First-principles data

Within PET-MAD-S 1.6 (machine-learned potential), SrPt3P [P4mm] is found to have a volume of 18 Å³ per atom. Within optPBE-vdW, CaCdGe [P4/nmm] is found to have a volume of 24 Å³ per atom. Zr2TaMo3 [P2/m] was studied in PBEsol, where its volume equals 17 Å³ per atom. Within r²SCAN, TaGeSi [Fdd2] is found to have a volume of 15 Å³ per atom. Within LDA, La4As [Pm-3m] is found to have a volume of 37 Å³ per atom. Within HSE06, ScCuPtSn [F-43m] is found to have a volume of 17 Å³ per atom. Within r²SCAN, Sr2CuN2 [I4/mmm] is found to have a volume of 18 Å³ per atom. MgBe7S5Se3 [P3m1] was studied in HSE06, where its volume equals 16 Å³ per atom.